1. barium tritelluride in P-421m, no. 113: diffusion Monte Carlo on cohesion (with LDA's fixed nodes, against r²SCAN) cohesive energy correction ΔE_coh from diffusion quantum Monte Carlo 0.07 eV atom⁻¹
2. CaBe5P4 in P21/c, no. 14: diffusion Monte Carlo on cohesion (with LDA's fixed nodes, against r²SCAN) cohesive energy correction ΔE_coh from diffusion quantum Monte Carlo -0.31 eV atom⁻¹
3. YAl3O6 in C2/c, no. 15: diffusion Monte Carlo on cohesion (with LDA's fixed nodes, against r²SCAN) cohesive energy correction ΔE_coh from diffusion quantum Monte Carlo 0.00 eV atom⁻¹
4. (C6H16O3N2)Cl2·H2O in P1, no. 1: diffusion Monte Carlo on cohesion (with LDA's fixed nodes, against r²SCAN+rVV10) cohesive energy correction ΔE_coh from diffusion quantum Monte Carlo -0.01 eV atom⁻¹